reaction Ru(EtCp)(dmpd)* → Ru(CH3C(CH)CHC(CH2)CH3)(EtCp)* + H* on Ru(10-15) precovered with 11.8 H per nm², 1.69 nm² cell, dmpd: 2,4-dimethylpentadienyl by RPBE//rev-vdW-DF2 (remark: the reactant is unbound in this method, so this means little) → forward barrier E$_a$,fwd, referenced to the adsorbed reactant 0.16 eV
the reaction Co(CH3C(O)CC(CH3)O)* → Co* + CH3C(O)CC(CH3)O* on Co/Si-terminated CoSi2(110) by rev-vdW-DF2 (remark: this method missed its lab check; the barrier may be too low, as DFT didn't follow the whole path) → forward barrier E$_a$,fwd, referenced to the adsorbed reactant 0.37 eV
reaction Ir(EtCp)(CO)2* → Ir(EtCp)(CO)* + CO* on Ir(111) precovered with 5.6 NH per nm², surface cell area 1.61 nm² by optB88-vdW//rev-vdW-DF2 (remark: the same calculation in rev-vdW-DF2 missed its lab check on clean surfaces' barriers; the layer rearranges into a higher form than its reference, and a lower one may exist; an adsorbate's ring lies on the surface, and has nearly left its metal; the layer has a lower arrangement that the search missed; the barrier may be too high, as the path starts above the reactants' lowest state; the search may have missed a lower arrangement of the layer) → forward barrier E$_a$,fwd, referenced to the adsorbed reactant 1.03 eV
AlH$_3$(N(CH$_3$)$_3$)* → AlH$_3$* + N(CH$_3$)$_3$* on Rh(111) precovered with 11.9 Al per nm², surface cell area 1.01 nm² by optB88-vdW//rev-vdW-DF2 (remark: the same calculation in rev-vdW-DF2 missed its lab check on clean surfaces' barriers; the barrier may be too high, as the path starts above the reactants' lowest state; the saddle has no imaginary mode on a rigid slab; the surface itself rearranges; the layer rearranges into a higher form than its reference, and a lower one may exist; the search may have missed a lower arrangement of the layer; the saddle is mainly another motion than the bond's breaking; further bonds break past the saddle) → forward barrier E$_a$,fwd, referenced to the adsorbed reactant 0.53 eV, transition-state energy referenced to the vapour-phase reactant -1.13 eV